First-principles data

[optB86b-vdW on r²SCAN geometries] RuTi (Pm-3m), Li on Ru's site (remark: not checked against measurements): solution energy of Li relative to bulk Li and bulk Ru = 1.88 eV
[RPBE on r²SCAN geometries] ScAl (Pm-3m), Ni on Al's site (remark: not checked against measurements): solution energy of Ni relative to bulk Ni and bulk Al = 0.11 eV
[DFT (r2SCAN)] interstitial Sn in OH-containing a-SiO2 at one OH group per six Si, in charge state +2, E_F = (E_VBM + E_CBM)/2, averaged over the most favourable site per cell (remark: not checked against measurements; the glass is a bond-switching model): solution energy relative to bulk Sn = 2.08 eV, solution energy (atomic Sn reference) = -1.04 eV
[PBEsol on r²SCAN geometries] W2C (P-31m), interstitial Cd (remark: not checked against measurements): solution energy of Cd relative to bulk Cd = 7.05 eV